{"formula": "monoclinic Ca₃IrSn₃", "sg": "C2/m", "case": "(110) facet, 8.4 Å film", "xc": "DFT (r2SCAN)", "mean distance to the nearest neighbour [Å]": 2.832, "distance between the film's outermost nuclei [Å]": 7.882, "shortest distance between two atoms [Å]": 2.568}
{"formula": "tetragonal Sc₂HfGe₂", "sg": "P4/mbm", "case": "(100) facet, 7.1 Å film", "xc": "DFT (r2SCAN)", "mean distance to the nearest neighbour [Å]": 2.681, "distance between the film's outermost nuclei [Å]": 5.811, "shortest distance between two atoms [Å]": 2.545}
{"formula": "tetragonal BaRuP", "sg": "P4/nmm", "case": "(101) facet, 7.4 Å film", "xc": "DFT (r2SCAN)", "mean distance to the nearest neighbour [Å]": 2.573, "distance between the film's outermost nuclei [Å]": 6.328, "shortest distance between two atoms [Å]": 2.290}
{"formula": "tetragonal Fe₂B", "sg": "I4/mcm", "case": "(100) facet, 10.0 Å film", "xc": "DFT (PBEsol)", "mean distance to the nearest neighbour [Å]": 2.090, "distance between the film's outermost nuclei [Å]": 8.959, "shortest distance between two atoms [Å]": 2.078}
{"formula": "MgCoAs", "sg": "Pnma", "case": "(010) surface, 7.9 Å film", "xc": "DFT (r2SCAN)", "mean distance to the nearest neighbour [Å]": 2.425, "distance between the film's outermost nuclei [Å]": 6.155, "shortest distance between two atoms [Å]": 2.219}
{"formula": "orthorhombic Ca₂ZrO₄", "sg": "Pbam", "case": "(100) facet, 14.2 Å film", "xc": "hybrid DFT (HSE06)", "mean distance to the nearest neighbour [Å]": 2.138, "distance between the film's outermost nuclei [Å]": 13.66, "shortest distance between two atoms [Å]": 1.951}
{"formula": "tetragonal BeCdSn₂As₄", "sg": "I4̄", "case": "(100) facet, 14.5 Å film", "xc": "hybrid DFT (HSE06)", "mean distance to the nearest neighbour [Å]": 2.418, "distance between the film's outermost nuclei [Å]": 14.63, "shortest distance between two atoms [Å]": 2.256}
{"formula": "Hf4C2SbAs", "sg": "P-6m2", "case": "(11-20) surface, 8.4 Å film", "xc": "DFT (r2SCAN)", "mean distance to the nearest neighbour [Å]": 2.355, "distance between the film's outermost nuclei [Å]": 7.670, "shortest distance between two atoms [Å]": 2.158}
{"formula": "VRu", "case": "(110)-oriented slab, about 13 Å thick, with Co for the outermost Ru", "xc": "DFT (PBEsol)", "mean distance to the nearest neighbour [Å]": 2.462, "height between the outermost atoms [Å]": 10.48, "distance from a replaced site to the nearest atom of the rest of the film [Å]": 2.235}
{"formula": "monoclinic W₂Mo₃S₉Se", "sg": "Cm", "case": "2D sheet, 1 layer", "xc": "r²SCAN+D3(BJ)", "mean distance to the nearest neighbour [Å]": 2.409, "height between the outermost atoms [Å]": 3.335, "lattice constant a [Å]": 3.185, "lattice constant b [Å]": 27.57}
{"formula": "Ti3MoCo2", "case": "(101) film, about 9 Å thick ({310} on the underlying cubic axes), with Ru for the outermost Co", "xc": "DFT (PBEsol)", "mean distance to the nearest neighbour [Å]": 2.484, "height between the outermost atoms [Å]": 7.303, "distance from a replaced site to the nearest atom of the rest of the film [Å]": 2.392}
{"formula": "BaO6Cl2", "sg": "Fdd2", "case": "(010) surface, 10.0 Å film", "xc": "hybrid DFT (HSE06)", "mean distance to the nearest neighbour [Å]": 1.615, "distance between the film's outermost nuclei [Å]": 9.645, "shortest distance between two atoms [Å]": 1.457}
{"formula": "hexagonal Y₂Zn₆Ge₃", "sg": "P6̄2m", "case": "(101̄0) facet, 6.5 Å film", "xc": "DFT (r2SCAN)", "mean distance to the nearest neighbour [Å]": 2.594, "distance between the film's outermost nuclei [Å]": 5.067, "shortest distance between two atoms [Å]": 2.460}
{"formula": "WMoS3Te", "sg": "Pm", "case": "sheet, 2 layers", "xc": "HSE06+D3", "mean distance to the nearest neighbour [Å]": 2.434, "height between the outermost atoms [Å]": 10.19, "mean spacing of the layers [Å]": 6.952}
{"formula": "RuB₂", "case": "(110)-oriented slab, about 7 Å thick, with P for the outermost B", "xc": "DFT (PBEsol)", "mean distance to the nearest neighbour [Å]": 2.001, "height between the outermost atoms [Å]": 6.825, "distance from a replaced site to the nearest atom of the rest of the film [Å]": 2.110}
{"formula": "monoclinic Sc₂CuGe₂", "sg": "C2/m", "case": "(010) facet, 8.1 Å film", "xc": "DFT (r2SCAN)", "mean distance to the nearest neighbour [Å]": 2.546, "distance between the film's outermost nuclei [Å]": 6.529, "shortest distance between two atoms [Å]": 2.350}